{"compound": "Si(100)-(2×1) surface made up of H–Si–Si–NH2 dimers with all NH2 groups on one side of the row", "system": "band of the Si-N stretch of NH bonded to Mo and Si (mixed with the Mo-N stretch of NH bonded to Mo and Si; the lower in wavenumber of 2 such; one mode per cell) at the reacting site after the step N-H* + MoO2Cl2 → N-MoO2Cl* + HCl, 1.2 nm² cell", "method": "rev-vdW-DF2", "remark": "not checked against measurements; the product may have lower forms", "absolute IR intensity A per cell (E-field perpendicular to the surface) [km/mol]": 0.2}